r2SCAN run on O-vacancy defect near the interface between HfO2 and Si(001), 6.5 Å into the amorphous HfO2 from interface 1, the upper (001) face of Si against HfO2, total charge 0, reaction: the O vacancy + H2 → 2 H on its cations (remark: one path at one site in one model; the start was held apart, and is no minimum; the H2 is bound to the site; a doubtful saddle; no saddle lies above both ends; not checked against measurements) finished: forward barrier = 0.00 eV
optB86b-vdW on r²SCAN geometries run on Re (P6_3/mmc, No. 194), indium diffusion by exchange with a vacancy, substituting for Re, as a complex with a vacant Re site (remark: not checked against measurements) finished: migration barrier (within the (001) plane) = 1.87 eV, upper bound on the migration barrier (in all three dimensions) = 1.97 eV, top of the highest hop in which the guest moves (above the lowest guest-vacancy pair) = 1.02 eV, solute-vacancy binding energy (positive if they attract) = 0.47 eV
PBEsol run on NbOI2-type phase of monolayer NbOI2, at +2% strain along the halogen-bridged axis with the other axis held, in a form with the cell's two metals shifted opposite ways, on the polar form's lattice (remark: not checked against measurements) finished: energy relative to the polar form = 0.13 meV per 8-atom cell
r²SCAN with a full core hole run on a-InGaZnO4 cooled at a rate of 270 × 10¹² K/s, O atom (neighbours Ga at 2.01 Å (which has 5 O), In at 2.11 Å (5 O), In at 2.17 Å (6 O); 2.05 Å from the defect) at an O vacancy (charge +2; the missing O was bonded to 3 In and 1 Ga; nearest metals In at 2.0 Å, In at 2.2 Å, Ga at 2.8 Å, In at 2.8 Å and In at 3.5 Å), spectrum broadened by 1 eV, photon energies calibrated using the experimental ZnO peak (remark: not checked against measurements; a learned potential made the glass; the structure isn't a minimum in HSE06; includes a lasting rearrangement of the glass) finished: peak cross-section of the O K-edge absorption (1st of 2 peaks) = 0.96 Mb, peak cross-section of the O K-edge absorption (2nd of 2 peaks) = 0.61 Mb
r²SCAN+rVV10 run on α-cristobalite SiO2(101) surface with 4.9 single silanols/nm², etch step (*CH2)SiF(CH3)2 + HF(g) → *CH3 + SiF2(CH3)2(g) (HF breaking the last Si-C back bond), simulation cell of 1.63 nm² (remark: charges from the smooth valence density) finished: Bader charge of the reacting C atom at the transition state = -1.33 e, Bader charge of the reacting Si atom at the transition state = 2.92 e, Bader charge of the reacting F atom at the transition state = -0.80 e, Bader charge of the reacting H atom at the transition state = 0.47 e
rev-vdW-DF2 run on reaction Cu(P(CH3)3)(acac)* → Cu(acac)* + P(CH3)3* on Al-terminated θ-CuAl2(001) precovered with 5.5 C2H5 per nm², 1.83 nm² cell, acac: acetylacetonate (remark: this method missed its lab check on clean surfaces' barriers; the surface itself rearranges; the layer rearranges into a higher form than its reference, and a lower one may exist; a lower path, on which other bonds change too, may exist; any barrier to entering the layer is left out) finished: energy of the transition state relative to the gas-phase reactant = -0.11 eV
r²SCAN+rVV10 with PBEsol's Born charges and ε∞ run on 8-formula-unit perovskite SrHfO3 cell containing 2 Bi in place of Sr and 1 vacant Sr site, lowest-energy configuration found, zero stress, space group Pm, pseudocubic axes a ≤ b ≤ c, single-domain response at 0 K and constant strain (remark: this method missed its lab check; the cell is polar, so this may be a frozen ferroelectric's response) finished: mean static permittivity = 33.7, static permittivity along a = 40.3, static permittivity along b = 25.8, static permittivity along c = 35.1
r2SCAN run on (111) SrO surface (Fm-3m, No. 225), relaxed 1×1 slab, thickness 17.9 Å, interlayer spacing at the cut 1.49 Å, one side Sr-terminated and the other O-terminated (remark: may depend on the slab's thickness) finished: work function (on the side cut with Sr outermost) = 3.64 eV, work function (on the side cut with O outermost) = 6.30 eV
r2SCAN run on amorphous Ga-Zn-O with Ga:Zn = 5:1, Ga atom (bonded to 4 O; 3.07 Å from the defect) at interstitial H (charge +1; as a hydroxyl; nearest metals Ga at 2.3 Å, Ga at 2.4 Å, Ga at 2.6 Å, Zn at 2.6 Å and Ga at 3.1 Å) (remark: not checked against measurements; a learned potential made the glass; without the cell's charged background, about 0.2 eV higher per unit of positive charge; with the core hole its sign may differ) finished: initial-state Ga 1s binding-energy shift (relative to its element's mean in the defect-free film) = 0.20 eV, initial-state Ga 1s binding-energy shift (relative to the same atom without the defect) = 0.12 eV
DD-RSH-CAM run on Ga7AlAs8 (F-43m, No. 216), P_i defect, chemically ordered alloy (remark: a lower state may be missing; spin-orbit coupling matters here, and is left out; a charge may not be stable; this method missed its lab check) finished: transition level above valence band (+1/0) = 0.83 eV, transition level below conduction band (+1/0) = 0.88 eV, transition level above valence band (0/-1) = 0.88 eV, transition level below conduction band (0/-1) = 0.83 eV
LAK ΔSCF on r²SCAN geometries run on amorphous In-Zn-O with In:Zn = 5:1, O atom (neighbours Zn at 1.94 Å (which has 4 O), Zn at 1.98 Å (4 O), In at 2.21 Å (6 O), In at 2.26 Å (5 O); 2.57 Å from the defect) at interstitial H (charge -1; as H on metal; nearest metals Zn at 1.7 Å, In at 2.0 Å, Zn at 2.5 Å, Zn at 3.2 Å and In at 3.3 Å) (remark: not checked against measurements; a learned potential made the glass; usually not the lowest form at this charge; without the cell's charged background, about 0.2 eV higher per unit of positive charge) finished: core-level O 1s binding-energy shift (relative to its element's mean in the defect-free film) = -0.29 eV
r2SCAN run on amorphous Ga-Zn-O with Ga:Zn = 2:1, O atom (bonded to 2 Ga and 1 Zn; 2.98 Å from the defect) at an O vacancy (charge +2; the missing O was bonded to 2 Ga and 1 Zn; nearest metals Zn at 1.9 Å, Ga at 1.9 Å, Ga at 3.0 Å, Zn at 3.3 Å and Ga at 3.5 Å) (remark: not checked against measurements; a learned potential made the glass; without the cell's charged background, about 0.2 eV higher per unit of positive charge; with the core hole its sign may differ) finished: initial-state O 1s binding-energy shift (relative to its element's mean in the defect-free film) = 0.21 eV, initial-state O 1s binding-energy shift (relative to the same atom without the defect) = 0.46 eV
r²SCAN+rVV10 run on clean anatase TiO2(101) surface, Cl atom (bonded to Ti of the surface) of reacted SiCl4 (split into Cl3Si (on O and Ti) and Cl (on Ti)), surface concentration Γ = 0.86 nm⁻² (remark: other products may be lower) finished: bond length Cl-Ti (to the surface) = 2.25 Å, height above the adsorbate-free surface's top heavy atom = 1.5 Å
r2SCAN run on β-Ga2O3 (C2/m), Ge on Ga's site next to Zn on Ga's site, in its lowest form at each charge (remark: the pair may not be bound; the supercell may bias an open shell's anisotropy; not checked against measurements) finished: slope of the formation energy with tensile biaxial strain in the (001) plane (charge +2, Fermi level at the valence band top) = -78 meV/%, slope of the formation energy with tensile strain under uniaxial stress along [100] (charge +2, Fermi level at the valence band top) = -30 meV/%
rev-vdW-DF2//r²SCAN+rVV10 run on θ-TaN(0001), with a full layer of NH in the places of the next N, reaction N-TaCl4* + H → N-TaCl3* + HCl (ligand's removal by a hydrogen atom; following N-H* + TaCl5 → N-TaCl4* + HCl; the grafted Ta is bonded to one N of the surface), 0.89 nm² cell (remark: not checked against measurements; a structure isn't fully relaxed; its electronic state is in doubt; other bonds change too) finished: reaction energy (from the separated reactants to the adsorbed products, before desorption) = -3.13 eV, desorption energy of the gaseous product = 0.53 eV
PBEsol run on a-HfO2 (6.7 OH/nm²), band of the bend of OH bonded to two Hf (the 4th highest in wavenumber of 5 such; one mode per cell) at the reacting site after the step O-H* + O-HfCl3* → (O)2HfCl2* + HCl (earlier: HfCl4 binds at O-H and loses Cl as HCl), in-plane cell area of 1.2 nm² (remark: such values missed their lab check in r2SCAN+rVV10; one small patch, and a learned potential made the glass; the product may have lower forms) finished: harmonic wavenumber = 728 cm-1
HSE06-D3(BJ)//r²SCAN+rVV10 run on GaF3 bulk (R-3c), etch reaction GaF3(s) + 2 Hacnac(g) → GaF(acnac)2(g) + 2 HF(g) (acnac = 4-iminopent-2-en-2-olate) (remark: only r2SCAN+rVV10 has a lab check's verdict) finished: overall reaction energy per atom removed = 1.35 eV
LC-ωPBE-D3(BJ)/SMD//B3LYP-D4 with no outer waters run on the aqueous conversion of [Mg(C5H7O2)(OH)(H2O)3] (octahedral, singlet, ligand bound by 2 carbonyl O) to [Mg(C5H7O2)(OH)(H2O)2] (trigonal bipyramidal, singlet, ligand bound by 2 carbonyl O), balanced by liquid water; ligand, in any protonation state: acetylacetonate (remark: not checked against measurements) finished: standard Gibbs energy change at 25 °C = -1.5 kJ/mol
rev-vdW-DF2 run on bare Ru(0001), band of the bend of CH bonded to two C and Ru (mixed with the C-C stretch of CH bonded to two C and Ru; the 3rd highest in wavenumber of 6 such; 3 modes per cell) at the reacting site after the step RuCp2 → C10H9Ru* + H* (RuCp2 dissociates at a C-H bond of a ring), 1.0 nm² cell (remark: such values missed their lab check in r2SCAN+rVV10; the product may have lower forms) finished: harmonic wavenumber (intensity-weighted mean) = 1037 cm-1
HSE06-D3(BJ)//r²SCAN+rVV10 run on otherwise clean germanium (001)-(2×1) surface, reaction AsH* → As* + H* (decomposition of an adsorbed fragment; the group's H moves to a surface Ge atom that is two bonds from its site) bridging the two atoms of one dimer (Ge and Ge), A = 2.56 nm² per surface cell (remark: r2SCAN+rVV10 missed its lab check on barriers) finished: activation barrier = 1.21 eV, reverse barrier = 0.62 eV
r²SCAN with half a core hole run on non-crystalline In–Ga–Zn oxide with [In]:[Ga]:[Zn] = 5:1:6, O atom (of a hydroxyl; neighbours In at 2.19 Å (which has 5 O), In at 2.19 Å (6 O), In at 2.25 Å (5 O); H at 0.969 Å; 0.97 Å from the defect) at interstitial H (charge +1; as a hydroxyl; nearest metals In at 2.5 Å, In at 2.6 Å, In at 2.7 Å, Ga at 2.7 Å and Zn at 3.0 Å), spectrum broadened by 1 eV, photon energies calibrated using the experimental ZnO peak (remark: such values missed their lab check; a learned potential made the glass) finished: onset of the O K-edge absorption (where the cross-section reaches 0.25 Mb) = 533.80 eV, centroid of the O K-edge absorption (over 528 to 548 eV) = 539.91 eV, peak energy of the O K-edge absorption (1st of 3 peaks) = 536.1 eV, peak energy of the O K-edge absorption (2nd of 3 peaks) = 539.7 eV, peak energy of the O K-edge absorption (3rd of 3 peaks) = 542.2 eV
r²SCAN+rVV10//rev-vdW-DF2 run on adsorbed HCO on Rh(211) bearing 1.7 preadsorbed 1,1,1,5,5,5-hexafluoroacetylacetonate (hfac) groups per nm², 1.78 nm² cell, hfac: hexafluoroacetylacetonate (remark: the same calculation in rev-vdW-DF2 missed its lab check on clean surfaces; the layer has a lower arrangement that the search missed; the search may have missed a lower arrangement of the layer; the slab's lower magnetic state isn't used; the clean surface's cell may differ in width) finished: change in adsorption energy from the clean surface (positive if weaker) = 0.12 eV
r²SCAN with a full core hole run on non-crystalline In–Ga–Zn oxide with [In]:[Ga]:[Zn] = 1:1:2, O atom (neighbours Ga at 1.82 Å (which has 4 O), Zn at 1.93 Å (4 O), Ga at 1.93 Å (4 O); 2.91 Å from the defect) at an O vacancy (charge 0; the missing O was bonded to 2 In and 1 Ga; nearest metals Ga at 1.5 Å, In at 1.7 Å, In at 2.2 Å, Ga at 3.3 Å and Ga at 3.5 Å) (remark: such values missed their lab check; a learned potential made the glass) finished: shift of the onset of the O K-edge absorption (relative to the same atom without the defect) = -0.44 eV, shift of the centroid of the O K-edge absorption (relative to the same atom without the defect) = 0.27 eV
HSE06 run on MgZnSe2 (P-4m2), As on Zn's site, an ordered alloy, with the pure elements as reservoirs (remark: not checked against measurements) finished: formation energy with Fermi level in mid gap = 3.02 eV, most stable charge with Fermi level in mid gap = 1 e, formation energy with Fermi level at valence band top (charge +2) = 1.24 eV, formation energy with Fermi level at valence band top (charge +1) = 1.55 eV, formation energy with Fermi level at valence band top (charge 0) = 3.44 eV, formation energy with Fermi level at valence band top (charge -1) = 5.79 eV